According to HSE06 on r²SCAN geometries, an O atom (bonded to 2 Ga and 1 Zn; 2.61 Å from the defect) at interstitial H (charge -1; as H on metal; nearest metals Zn at 1.8 Å, Zn at 2.0 Å, Ga at 2.0 Å, Ga at 2.8 Å and Zn at 3.1 Å) in non-crystalline InGaZnO4 formed by cooling at 3 kelvin per picosecond (remark: such values missed their lab check; a learned potential made the glass; usually not the lowest form at this charge) has a quadrupole coupling C_Q of ¹⁷O of -5.83 MHz.